Computed values

Q: What does r²SCAN give for the (0001) surface plane of Sr4Ta3VO12 (R-3, #148)?
A: The work function is 3.0 eV.

Q: What does r²SCAN give for the (311) surface plane of CoNiB (Fmmm, #69)?
A: The work function is 5.0 eV.

Q: What does r²SCAN give for the (51-1) surface plane of NiCu4Al5 (C2/m, #12) (no spin)?
A: The work function is 4.7 eV.

Q: What does r²SCAN give for the (110) surface of Ag3Hg (Pm-3m)?
A: The work function is 4.2 eV.

Q: What does r²SCAN give for the (0001) surface plane of MoRe4N3 (P-6m2, #187)?
A: The work function is 5.8 eV.

Q: What does GGA-PBEsol give for the (110) surface plane of TmH2 (Fm-3m, #225)?
A: The work function is 2.3 eV.

Task: estimate the r2SCAN+U result for the (100) surface plane of NaFe2Rh3O8 (P4332, #212).
Answer: work function 4.6 eV

Task: estimate the r2SCAN+rVV10 result for the (001) surface plane of Nb3S2 (I4/mmm, #139).
Answer: work function 4.2 eV

Task: estimate the r2SCAN+rVV10 result for the (111) surface plane of YC (C2/m, #12).
Answer: work function 2.9 eV

Task: estimate the r²SCAN result for the (0001) surface of NaPd3Pb5 (P6/mmm).
Answer: work function 3.4 eV

Task: estimate the DFT-LDA result for the (10-12) surface plane of Ω-U2Mo.
Answer: work function 4.1 eV

Q: What does DFT-LDA give for the (0001) surface plane of Sc2WOs3 (P63/mmc, #194)?
A: The work function is 3.2 eV.

Task: estimate the r2SCAN+rVV10 result for the (100) surface plane of ZrTeS (C2/m, #12).
Answer: work function 5.1 eV

Q: What does r²SCAN give for the (001) surface of BaReOsB2 (I-4m2)?
A: The work function is 1.9 eV.

Task: estimate the r²SCAN result for the (10-17) surface plane of SrNiAl4Si2 (R-3m, #166) (no spin).
Answer: work function 3.3 eV

Task: estimate the r²SCAN result for the (10-11) surface of Mg10N (R-3m).
Answer: work function 3.5 eV

Task: estimate the r²SCAN result for the (20-21) surface of D019 Co3Pt (P63/mmc).
Answer: work function 4.8 eV

Task: estimate the r²SCAN result for the (116) surface plane of ScCuAl4 (P4/mmm, #123).
Answer: work function 4.3 eV

Q: What does r²SCAN give for the (001) surface plane of YB2C2 (I4/mcm, #140)?
A: The work function is 3.3 eV.

Q: What does r²SCAN give for the (10-11) surface plane of ordered Sr0.5Ca0.5Ga2 (P6/mmm, #191)?
A: The work function is 2.6 eV.

Task: estimate the r²SCAN result for the (10-10) surface plane of Sc2WC2N (P63/mmc, #194).
Answer: work function 3.6 eV

Task: estimate the r²SCAN result for the (001) surface plane of Co6AlGe (P4/mmm, #123).
Answer: work function 4.3 eV

Task: estimate the GGA-PBEsol result for the (100) surface of ScHfB4 (C2/m).
Answer: work function 4.1 eV

Q: What does r²SCAN give for the (103) surface plane of YRhC (P42/mmc, #131)?
A: The work function is 3.5 eV.

In the lab, TaB (Cmcm) shows a work function of 2.9 eV.
Task: estimate the r²SCAN result for the (041) surface of TaB (Cmcm).
Answer: work function 4.7 eV

Q: What does r²SCAN give for the (121) surface plane of CaMnB4 (Pbam, #55)?
A: The work function is 3.4 eV.

Task: estimate the r²SCAN result for the (01-18) surface plane of Ti2V5C4N3 (R-3m, #166).
Answer: work function 3.6 eV

Task: estimate the r²SCAN result for the (20-29) surface of Cr3Tc2C4 (P63/mmc) (no spin).
Answer: work function 4.5 eV

Task: estimate the r2SCAN+rVV10 result for the (001) surface plane of Mg6Zr2Zn (I4/mmm, #139).
Answer: work function 3.4 eV

Q: What does GGA-PBEsol give for the (107) surface plane of Ta2Nb2Re3 (I4/mmm, #139)?
A: The work function is 4.7 eV.

Task: estimate the r²SCAN result for the (221) surface of Ni2ZrAl (Fm-3m) (no spin).
Answer: work function 3.6 eV

Task: estimate the r²SCAN result for the (114) surface plane of Ta2W3Si10 (I4/mmm, #139).
Answer: work function 4.2 eV